DFT results

r2SCAN+SOC predicts that a (11-20)-oriented ordered K1.5Na1.5Bi surface (space group #156) (14.1-Å-thick slab) (remark: doubtful: it includes the strain energy of another functional's geometry) has a surface energy of 0.30 J/m2.
r²SCAN predicts that neutral Rh on the Mg site (Rh_Mg) in Mg2RhGa (space group #194) (simulation box of 32 atoms) has a density of states within about 0.4 eV of the Fermi level of 0.437 states/eV per atom.